Computed values

Within PBE0, a pair made of an interstitial H atom and Ge on the La site in A-type lanthanum(III) oxide (remark: the host may rearrange around Ge_La–H_i(0)) is found to have a transition level (2+/0) above E_v of 3.59 eV.
Interstitial H in Sr2CaP2 in Ibam was studied in DD-RSH-CAM, where its transition level (+/-) above E_v equals 1.11 eV and its transition level (+/-) below E_c equals 1.13 eV.
Within DD-RSH-CAM, Si on the B site in dicalcium hexaborate in P2_1/c (atomic position 4e: 0.01, 0.25, 0.99) is found to have a transition level (+/-) above E_v of 7.05 eV and a transition level (+/-) below E_c of 2.90 eV.
An Al vacancy in MnAlSi in I4mm was studied in r²SCAN with HSE06 band edges, where its acceptor level (0/-) above E_v equals 0.01 eV, its acceptor level (0/-) below E_c equals 2.03 eV, its double acceptor level (-/2-) above E_v equals 0.04 eV, its double acceptor level (-/2-) below E_c equals 2.00 eV, its triple acceptor level (2-/3-) above E_v equals 0.08 eV and its triple acceptor level (2-/3-) below E_c equals 1.96 eV.
An O vacancy in sodalite-type C4A3 (Wyckoff position 2a (0, 0, 0)) was studied in DD-RSH-CAM (remark: further charges may be stable), where its double donor level (2+/+) above E_v equals 3.50 eV, its double donor level (2+/+) below E_c equals 4.48 eV, its donor level (+/0) above E_v equals 5.46 eV and its donor level (+/0) below E_c equals 2.52 eV.
Within r²SCAN+rVV10 with HSE06 band edges, a Cd vacancy in HgCd3Se4 in P-43m (remark: further charges may be stable) is found to have a transition level (2+/0) above E_v of 0.20 eV, a transition level (2+/0) below E_c of 0.87 eV, a transition level (0/2-) above E_v of 0.54 eV and a transition level (0/2-) below E_c of 0.52 eV.
Within HSE, antisite Se on the Mo sublattice in WMoSe4 in P-6m2 (remark: further charges may be stable) is found to have an acceptor level (0/-) above E_v of 0.72 eV and an acceptor level (0/-) below E_c of 0.70 eV.
Cl on S's site in 4H-ZnS in P63mc (site 2b at 1/3 2/3 0.44) was studied in r²SCAN with HSE06 band edges (remark: further charges may be stable), where its transition level (+/-) above E_v equals 3.28 eV and its transition level (+/-) below E_c equals 0.12 eV.
B on Al's site next to B on Al's site in wurtzite AlN in P63mc was studied in r²SCAN (remark: some electrons of B_Al–B_Al(-2) may be the host's own), where its transition level (0/2-) above E_v equals 4.53 eV.
A pair made of Mg on the Ga site and F on the O site in monoclinic gallia was studied in r²SCAN, where its donor level (+/0) above E_v equals -0.08 eV.
A pair made of an interstitial O atom and a substitutional S dopant in germanium-I was studied in HSE (remark: at or just beyond a band edge in HSE06), where its acceptor level (0/-) above E_v equals 0.82 eV and its acceptor level (0/-) below E_c equals -0.07 eV.
Within r²SCAN with HSE06 band edges, antisite Hf on the Cu sublattice in Cu2HfSe3 in C2/m (Wyckoff 4i, at 0.04 0 0.16 in direct coordinates) (remark: further charges may be stable) is found to have a triple donor level (3+/2+) above E_v of 0.50 eV and a triple donor level (3+/2+) below E_c of 0.77 eV.
Within HSE, antisite Se on the B sublattice in Cs3B6H12Se4Br in P6_3mc is found to have a donor level (+/0) above E_v of 2.22 eV, a donor level (+/0) below E_c of 3.40 eV, an acceptor level (0/-) above E_v of 2.38 eV and an acceptor level (0/-) below E_c of 3.24 eV.
A N vacancy in LiSi2N3 in Cmc2_1 (Wyckoff position 4a (0, 0.23, 0.57)) was studied in HSE (remark: further charges may be stable), where its transition level (3+/+) above E_v equals 0.27 eV, its transition level (3+/+) below E_c equals 6.24 eV, its donor level (+/0) above E_v equals 3.90 eV, its donor level (+/0) below E_c equals 2.61 eV, its acceptor level (0/-) above E_v equals 4.30 eV and its acceptor level (0/-) below E_c equals 2.20 eV.
A pair made of Sn on the Si site and C on the Si site in alpha-quartz silicon dioxide was studied in HSE, where its donor level (+/0) above E_v equals 0.82 eV and its donor level (+/0) below E_c equals 6.96 eV.
Within r²SCAN+rVV10 with HSE06 band edges, Sb on Se's site in AsSe2 in C2 (site 4c at 0.03 0.28 0.93) is found to have a donor level (+/0) above E_v of 0.45 eV, a donor level (+/0) below E_c of 1.32 eV, an acceptor level (0/-) above E_v of 0.69 eV and an acceptor level (0/-) below E_c of 1.08 eV.